Simulation summary

anatase (titanium dioxide) | HSE06 | theoretical largest energy gap near the Fermi level: 3.713 eV | theoretical highest occupied to lowest unoccupied eigenvalue gap: 3.713 eV; vs lab value: band gap = 3.2 eV (anatase)
Ru$_{5}$TiSi$_{4}$ [No. 123] | PBEsol | bulk elastic modulus: 267 GPa
NbZn3 [P-6m2] | r2SCAN | length of lattice vector a: 2.826 Å | unit cell dimension c: 8.931 Å | density: 7.771 g/cm³ | average nearest-neighbor distance ⟨d$_{NN}$⟩: 2.712 Å | average bond length from Nb to its 12 closest atoms: 2.842 Å
Sr$_{3}$Bi$_{2}$ (tristrontium dibismuthide) [No. 148], Sb dopant on a Bi site (SbBi), 1 out of 12 | PBEsol (remark: doubtful: the k-points may have missed a band edge, or a crossing of bands) | theoretical largest energy gap near the Fermi level: 0.453 eV
Sc$_{8}$CS$_{4}$ [No. 166], Zr dopant on a Sc site (ZrSc) (4-fold site), Zr doping level: 12.5% | HSE12s | D(E) averaged from about 0.4 eV below to about 0.4 eV above E$_{F}$: 0.438 states/eV per atom
Cu2CdSiS4 [Pmn21], Ti substituting for Cd, 1 in 4 | PBEsol | net magnetic moment of the simulation cell (spin only): 1.953 Bohr magnetons | maximum site-projected spin moment: 1.331 Bohr magnetons
Pt$_{3}$Ir [No. 221], neutral Ir-site vacancy (VIr), calculated in a cell of 32 atoms | r2SCAN | mean outward relaxation of the nearest neighbours around the defect: -0.025 Å | max. displacement of host atoms: 0.025 Å
wurtzite CdS [P63mc], Ir substituting for Cd, 1 in 18 | PBEsol | net magnetic moment of the simulation cell (spin only): 3 Bohr magnetons | maximum site-projected spin moment: 1.343 Bohr magnetons